CdHg2S3 (space group #44), (100) facet, 4.1 Å film by PBEsol => surface energy 0.25 J m-2
CsPdCl3 (space group #72), (110) facet, 8.3 Å film by PET-OMAD-S (machine-learned potential) => surface energy 0.15 J m-2
ScNiAl (space group P-62m), (10-10) surface, 17.7 Å film by PBEsol => surface energy 1.99 J m-2
AgHS (space group #40), (110) facet, 10.8 Å film by HSE06 => surface energy 0.10 J m-2
BaRh2Sb (space group #166), (11-20) facet, 4.5 Å film by PBEsol => surface energy 1.11 J m-2
Sn3Se4 (space group #12), (001) facet, 12.4 Å film by r2SCAN => surface energy 0.33 J m-2
ScBiO4 (space group P2/c), (001) surface, 8.0 Å film by HISS (remark: doubtful: it includes the strain energy of another functional's geometry) => surface energy 1.43 J m-2
BaInP (space group #62), (100) facet, 3.8 Å film by r2SCAN => surface energy 0.56 J m-2
Pd4Te (space group #114), (001) facet, 8.6 Å film by PBEsol => surface energy 1.26 J m-2
PdSn4 (space group P4/nbm), (100) surface, 12.9 Å film by LDA (remark: doubtful: it includes the strain energy of another functional's geometry) => surface energy 0.89 J m-2
C14 NbMn2, (10-10) facet, 12.4 Å film by r2SCAN (remark: doubtful: it includes the strain energy of another functional's geometry) => surface energy 3.13 J m-2
Ru2Rh2Co3 (space group #160), (11-20) facet, 3.9 Å film by vdW-DF2 (remark: doubtful: it includes the strain energy of another functional's geometry) => surface energy 1.81 J m-2